Simulation summary

trigonal AlSiP (space group P3m1, trigonal) was studied in r2SCAN meta-GGA, where its B/G equals 1.62, its vl equals 8.44 km/s, its transverse sound velocity equals 4.91 km/s, its Debye-averaged speed of sound equals 5.45 km/s, its θD equals 593 K and its κL,min equals 1.4 W/(m·K). rhombohedral Co3Zn2Ge2 (space group R-3m, rhombohedral) was studied in r2SCAN meta-GGA (remark: metallic, and in good metals electrons carry most of the heat), where its B/G equals 2.12, its vl equals 5.39 km/s, its transverse sound velocity equals 2.90 km/s, its Debye-averaged speed of sound equals 3.24 km/s, its θD equals 414 K and its κL,min equals 1.1 W/(m·K). Within r2SCAN meta-GGA, tetragonal Hf4NbRu5 (space group P4/mmm, tetragonal) (remark: metallic, and in good metals electrons carry most of the heat) is found to have a B/G of 2.25, a vl of 5.12 km/s, a transverse sound velocity of 2.71 km/s, a Debye-averaged speed of sound of 3.03 km/s, a θD of 353 K and a κL,min of 0.90 W/(m·K). Within r2SCAN meta-GGA, tetragonal ordered SrMg0.5Zn1.5Pt2 (space group P-4m2, tetragonal) (remark: metallic, and in good metals electrons carry most of the heat) is found to have a B/G of 2.99, a vl of 3.70 km/s, a transverse sound velocity of 1.78 km/s, a Debye-averaged speed of sound of 2.00 km/s, a θD of 220 K and a κL,min of 0.55 W/(m·K). monoclinic Ca2La2N3 (space group C2/m, monoclinic) was studied in r2SCAN meta-GGA, where its B/G equals 1.65, its vl equals 5.35 km/s, its transverse sound velocity equals 3.10 km/s, its Debye-averaged speed of sound equals 3.44 km/s, its θD equals 376 K and its κL,min equals 0.87 W/(m·K). Cr3CAs (space group Cmcm) was studied in r2SCAN meta-GGA (remark: metallic, and in good metals electrons carry most of the heat), where its B/G equals 1.36, its vl equals 5.85 km/s, its transverse sound velocity equals 3.57 km/s, its Debye-averaged speed of sound equals 3.94 km/s, its θD equals 504 K and its κL,min equals 1.3 W/(m·K). monoclinic Ti2SnS4 (space group C2/m, monoclinic) was studied in r2SCAN meta-GGA (remark: metallic, and in good metals electrons carry most of the heat), where its B/G equals 2.06, its vl equals 4.87 km/s, its transverse sound velocity equals 2.64 km/s, its Debye-averaged speed of sound equals 2.95 km/s, its θD equals 317 K and its κL,min equals 0.74 W/(m·K). Within r2SCAN meta-GGA, tetragonal Sr2ZnGa4Ge3 (space group P-4m2, tetragonal) (remark: metallic, and in good metals electrons carry most of the heat) is found to have a B/G of 2.31, a vl of 3.99 km/s, a transverse sound velocity of 2.09 km/s, a Debye-averaged speed of sound of 2.34 km/s, a θD of 251 K and a κL,min of 0.59 W/(m·K). Within r2SCAN meta-GGA, monoclinic ErNbO4 (space group C2/c, monoclinic) is found to have a B/G of 2.43, a vl of 5.78 km/s, a transverse sound velocity of 2.98 km/s, a Debye-averaged speed of sound of 3.33 km/s, a θD of 434 K and a κL,min of 1.2 W/(m·K). cubic Ni3AuO (space group Pm-3m, cubic) was studied in r2SCAN meta-GGA (remark: metallic, and in good metals electrons carry most of the heat), where its B/G equals 2.55, its vl equals 4.48 km/s, its transverse sound velocity equals 2.27 km/s, its Debye-averaged speed of sound equals 2.55 km/s, its θD equals 335 K and its κL,min equals 0.98 W/(m·K). orthorhombic Zr3Mn (space group Cmcm, orthorhombic) was studied in r2SCAN meta-GGA (remark: metallic, and in good metals electrons carry most of the heat), where its B/G equals 2.73, its vl equals 4.52 km/s, its transverse sound velocity equals 2.24 km/s, its Debye-averaged speed of sound equals 2.52 km/s, its θD equals 270 K and its κL,min equals 0.65 W/(m·K). Within r2SCAN+rVV10, CsCuPuS3 (space group Cmcm) is found to have a B/G of 1.63, a vl of 3.45 km/s, a transverse sound velocity of 2.00 km/s, a Debye-averaged speed of sound of 2.22 km/s, a θD of 224 K and a κL,min of 0.47 W/(m·K).